First-principles data

monoclinic (P21/c) Hf0.5Zr0.5O2 with Si on 18.8% of the cation sites, stress-free, one quasi-random Hf13Zr13Si6O64 cell; r²SCAN (remark: not checked against measurements; the monoclinic phase is strongly distorted); shortest edge length of the pseudo-cubic unit cell 5.048 Å; intermediate axis length of the pseudocubic unit cell 5.059 Å; longest cell edge in the pseudocubic setting 5.350 Å